First-principles data

compound; symmetry; system; method; remark; metastable transition level (4+/3+) above E_v [eV]; metastable transition level (4+/3+) below E_c [eV]
monoclinic HfO2; P21/c; C on O's site next to interstitial Cu; HSE06; "the host may rearrange around C_O–Cu_i(+4); a level of C_O–Cu_i may be missing"; 2.62; 3.07